DFT results

ZrSi (Cmmm) by GGA-PBEsol => density of states N(E) averaged over approximately EF ± 0.2 eV 0.469 states/eV per atom, mean magnitude of the group velocity on the Fermi surface 4.791 10⁵ m/s
CdAl (R-3m) by GGA-PBE => density of states N(E) averaged over approximately EF ± 0.2 eV 0.359 states/eV per atom
ZrW2MoN4 (P3m1), +3% uniaxial strain along [11-20] by GGA-PBEsol => density of states N(E) averaged over approximately EF ± 0.2 eV 0.383 states/eV per atom, E(ε) − E(0) 12.91 meV/atom, σ (uniaxial, tension positive) 12.94 GPa
V6SnSb (Pm-3), +2% biaxial strain in the (110) plane by LDA => density of states N(E) averaged over approximately EF ± 0.2 eV 1.011 states/eV per atom